Within DFT (r2SCAN), La substituting for Hf at the (011) twin boundary in monoclinic HfO2 (substituting for Hf 2.2 Å from the boundary plane, charge -1, one solute atom per 1.13 nm²) (remark: not checked against measurements; no finite-size charge correction; the two grains differ in potential) is found to have a segregation energy from a substitutional site in bulk HfO2 (negative if bound) of -0.87 eV.